| Formula | Symmetry | Case | Method | Remark | Electrical resistivity in the T → 0 limit [μΩ cm] | ρ_res/c (c = defect concentration) [μΩ cm per % of sites] |
|---|---|---|---|---|---|---|
| Mo (molybdenum) | Im-3m, no. 229 | Sn randomly substituted for Mo, N_defects/N_sites = 6.0/100, static ions, directional average | LDA + Kubo-Greenwood on PBEsol geometries | - | 46.7 | 7.8 |
| Ru (elemental ruthenium) | P63/mmc, no. 194 | Ge randomly substituted for Ru, N_defects/N_sites = 12.0/100, static ions, directional average | PBEsol + Kubo-Greenwood | - | 77.4 | 6.5 |
| Rh (elemental rhodium) | Fm-3m, no. 225 | Ir randomly substituted for Rh, N_defects/N_sites = 25.0/100, static ions, directional average | PBEsol + Kubo-Greenwood | the extrapolation to zero broadening is over 20% unsure; spin-orbit coupling, which is left out, would probably raise it | 3.2 | 0.13 |
| Al3Sc (scandium trialuminide) | Pm-3m, no. 221 | In randomly substituted for Al, 25.0 defects per 100 lattice sites, i.e. 33% of the Al sublattice, static lattice, directionally averaged | r²SCAN + Kubo-Greenwood on PBEsol geometries | over 15% unsure, as the sampled cells differ | 12.7 | 0.51 |
| TiSi2 (titanium disilicide) | Cmcm, no. 63 | randomly located oxygen interstitial defects (O_i), 12.1 per 100 lattice sites, begun on the site that a later DFT search found, atoms at rest, averaged over directions | LDA + Kubo-Greenwood on PBEsol geometries | not checked against measurements | 204 | 17 |